A (101) slab of tetragonal SrNi2As2 (space group #139) (film thickness 11.6 Å) was studied in SevenNet-0 (machine-learned potential), where its surface energy γ equals 0.6 J m-2.
Within PET-MAD-S 1.6 (machine-learned potential), a (110) slab of tetragonal ordered Ga0.5Al0.5N (space group #123) (film thickness 4.1 Å) is found to have a surface energy γ of 1.3 J m-2.
A (010) slab of monoclinic PtNiGeSi (space group #11) (film thickness 3.5 Å) was studied in DFT-PBEsol, where its surface energy γ equals 1.3 J m-2.
A (010) slab of orthorhombic ordered WGe0.5Si1.5 (space group #38) (film thickness 9.2 Å) was studied in DFT-PBE, where its surface energy γ equals 2.1 J m-2.
Within MACE-MPA-0 (machine-learned potential), a (110) slab of tetragonal magnesium chromate(VI) (space group #141) (film thickness 4.7 Å) is found to have a surface energy γ of 0.5 J m-2.
Within DFT-PBEsol, a (110) slab of tetragonal BaMnAu2 (space group #123) (film thickness 4.9 Å) is found to have a surface energy γ of 0.5 J m-2.
Within PET-OMAD-S (machine-learned potential), a (11-20) slab of CuPt-type In0.5Al0.5P (film thickness 6.1 Å) is found to have a surface energy γ of 0.9 J m-2.
A (010) slab of orthorhombic Hf2CN (space group #59) (film thickness 9.2 Å) was studied in DFT-PBE, where its surface energy γ equals 1.6 J m-2.
Within DFT (LDA), a (001) slab of tetragonal W4Mo3 (space group #139) (film thickness 11.0 Å) (remark: doubtful: it includes the strain energy of another functional's geometry) is found to have a surface energy γ of 4.5 J m-2.
Within DFT-PBE, a (010) slab of monoclinic NbVO5 (space group #8) (film thickness 7.4 Å) (remark: doubtful: it includes the strain energy of another functional's geometry) is found to have a surface energy γ of 0.4 J m-2.
Within DFT (LDA), the (110) surface of CdPdO2 (space group Pmna) (7.0 Å film) (remark: doubtful: it includes the strain energy of another functional's geometry) is found to have a surface energy γ of 1.2 J m-2.
Within optB88-vdW, the (11-20) surface of TiTaC (space group P3m1) (9.2 Å film) (remark: doubtful: it includes the strain energy of another functional's geometry) is found to have a surface energy γ of 3.2 J m-2.
Within DFT-PBEsol, a (001) slab of rock-salt tin antimonide (space group #225) (film thickness 15.2 Å) is found to have a surface energy γ of 0.4 J m-2.
A (110) slab of α-LiBi (film thickness 9.4 Å) was studied in DFT-PBEsol, where its surface energy γ equals 0.5 J m-2.
Within DFT-PBEsol, a (11-20) slab of wurtzite mercury(II) selenide (film thickness 4.3 Å) is found to have a surface energy γ of 0.1 J m-2.
A (11-20) slab of trigonal InGaBAs3 (space group #156) (film thickness 7.8 Å) was studied in PET-OMAD-S (machine-learned potential), where its surface energy γ equals 0.3 J m-2.
Within PET-OMat-S (machine-learned potential), a (010) slab of monoclinic ordered Mg0.75Zn0.25O (space group #12) (film thickness 4.5 Å) is found to have a surface energy γ of 2.0 J m-2.
A (001) slab of orthorhombic Sc2AlN3 (space group #63) (film thickness 4.3 Å) was studied in DFT (LDA), where its surface energy γ equals 1.3 J m-2.
Within DFT-PBE, a (11-20) slab of trigonal In2AlSbAs2 (space group #156) (film thickness 6.6 Å) is found to have a surface energy γ of 0.4 J m-2.
The (0001) surface of trigonal Te (space group P3121) (6.0 Å film) was studied in SevenNet-l3i5 (machine-learned potential), where its surface energy γ equals 0.2 J m-2.
Within DFT-PBE, a (10-10) slab of rhombohedral TiTaC2 (space group #166) (film thickness 3.6 Å) (remark: doubtful: it includes the strain energy of another functional's geometry) is found to have a surface energy γ of 3.0 J m-2.
A (010) slab of orthorhombic copper germanium selenide (space group #44) (film thickness 17.8 Å) was studied in DFT-PBE, where its surface energy γ equals 0.2 J m-2.
A (110) slab of monoclinic HfTa2Mo2C5 (space group #12) (film thickness 5.9 Å) was studied in MACE-MPA-0 (machine-learned potential), where its surface energy γ equals 2.7 J m-2.
Within rev-vdW-DF2, the (11-20) surface of Cd2SSe (space group R3m) (4.2 Å film) (remark: doubtful: it includes the strain energy of another functional's geometry) is found to have a surface energy γ of 0.4 J m-2.